Formula	Space group	Case	Theory	Remark	Result	lab value
CaInAs	P4/nmm	-	HSE06	doubtful: it includes the strain energy of another functional's geometry	energy of formation -0.79 eV/atom	-
Ru2BiLaO6	#146	neutral Ru vacancy (V_Ru) (site 2 of 2), 30-atom cell	HSE06	doubtful: the average over energy may be far from the value at the Fermi level itself, and can even change the other way	density of states within about 0.4 eV of the Fermi level 0.484 states/eV per atom	-
zinc metasilicate (ZnSiO3)	#30	-	GGA-PBEsol	-	hole mass (harmonic mean over directions) 1.802 m_e; shear modulus (Hill average) 93.56 GPa; Young's modulus (Hill average) 246.1 GPa; Poisson's ratio (Hill average) 0.315; longitudinal speed of sound in a polycrystal 8.003 km/s	-
β-tellurium monoiodide	-	Te-site Sb (Sb_Te) (5-fold site), 1 in 12	r2SCAN+D3(BJ)	-	theoretical widest gap near the Fermi level 0.462 eV; theoretical gap between filled and empty levels 0.462 eV	undoped TeI (β, C2/m): band gap 0.78 eV (single crystal, thermal gap from conductivity, electrical conductivity vs temperature)
Nb4LaLi3O12	#204	Nb-site Bi (Bi_Nb), 1 in 8	BEEF-vdW	doubtful: it includes the strain energy of another functional's geometry	substitution energy 4.40 eV	-
ZrHf2N2 (11-20) surface	#160	8.0 Å film	vdW-DF-cx	-	density of states within about 0.2 eV of the Fermi level 0.713 states/eV per atom	-
Ti2NbGe6	C222	-	HSE06	doubtful: it includes the strain energy of another functional's geometry	energy of formation -0.43 eV/atom	-
SrSiV2O8	#147	-	GGA-PBEsol	-	lowest optical phonon at the zone centre (negative if imaginary) 24.91 cm⁻¹	-
Heusler CuNi2Sb (110) surface	-	6.3 Å film	BLYP	-	work function 4.13 eV	-
BiGaZn (110) surface	#216	18.6 Å film	r²SCAN	doubtful: the gap is so narrow that the bands may be crossed or inverted	theoretical smallest direct gap 0.128 eV	-
Ti2Mg2CaO7	#44	Ca-site La (La_Ca), 1 in 4	HSE06	doubtful: a hybrid seldom loses a moment, so this one has probably kept a false state from its start	theoretical widest gap near the Fermi level 3.803 eV; theoretical gap between filled and empty levels 0.000 eV; net spin moment of the cell 0.000 μB; largest spin moment on one atom 0.000 μB	-
ZnRhScMg (110) surface	#216	4.5 Å film	r²SCAN	-	density of states within about 0.2 eV of the Fermi level 0.931 states/eV per atom	-